Compound  Symmetry  Case  Method  Remark  Result
(010)-oriented monoclinic VNb2Ta3C6 surface  C2/m  film thickness 14.0 Å  PBEsol  -  work function 3.96 eV
Cu8Sb  I4/mmm  (110) surface, 11.0 Å film  r2SCAN+SOC  -  electronic density of states near the Fermi level (within about 0.2 eV) 0.296 states/eV per atom
TaCrGa  C2/m  Fe substituting for Cr, 1 in 12  MS-PBEl  doubtful  electronic density of states near the Fermi level (within about 0.4 eV) 0.765 states/eV per atom; spin polarization near EF 2.41 %; total spin moment per cell 4.071 μB; largest local spin magnetic moment μ_spin 2.150 μB
tetragonal AlZr4As  P4/mcc  -  PBEsol  -  lowest zone-centre optic mode frequency (negative when imaginary) 113.6 cm⁻¹